DFT results

Al4N3P (R3m), on the lattice of Ga4N3P / GGA-PBEsol / R at 589 nm 15.06 % / 589 nm refractive index 2.248 / imaginary part of the refractive index at 589 nm 0.192 / 193 nm refractive index 2.112 / imaginary part of the refractive index at 193 nm 2.254
VK$_{2}$Br$_{6}$ (Fm-3m), AFM, alternating (001) planes / r²SCAN / largest on-site spin moment 1.079 Bohr magnetons
B2 AlPd (Pm-3m) / PET-OMAD-S (machine-learned potential) / G$_{VRH}$ 53.38 GPa / Hill-averaged Young's modulus 143.5 GPa / elastic stiffness constant C$_{11}$ 190.7 GPa / elastic stiffness constant C$_{12}$ 134.9 GPa / elastic stiffness constant C$_{44}$ 82.28 GPa / ν$_{H}$ 0.344
BiNiIrSrSb (P4/nmm) / LDA (VWN) / density of states within about 0.2 eV of the Fermi energy 0.732 states/eV per atom
Zr2Sn (P63/mmc) / HSE / average volume per atom 22 Å³ per atom
NiRu$_{3}$Hf$_{8}$ (P4/mmm) / PET-OMat-S (machine-learned potential) / bulk modulus B$_{0}$ 143 GPa
CoZr$_{3}$Hf$_{3}$Sb$_{2}$ (P-62m) / LDA / average volume per atom 20 Å³ per atom
C$_{6}$H$_{3}$Br$_{3}$ (C2/c) / r2SCAN+D3(BJ) (remark: doubtful) / effective mass of electrons 1.29 m0
Ga$_{2}$ScYN$_{4}$ (R3m), lattice parameters set to YScIn$_{2}$N$_{4}$ values / r²SCAN (remark: doubtful: a control may not isolate what it is meant to, or may not be quite as described) / calculated smallest valence-to-conduction band gap at the same k-point 1.264 eV
C22H17N (C2), at 3 GPa / HSE06+D3 / calculated band gap 3.5 eV
Nb2Rh2InSb (I-42d) / GGA-PBEsol (remark: doubtful: the gap is so narrow that the bands may be inverted) / direction-averaged hole mass m$_{h}$ (harmonic mean) 0.245 m0
GaBiSe2 (C2/c) / GGA-PBEsol / ΔH$_{f}$ -0.3 eV atom⁻¹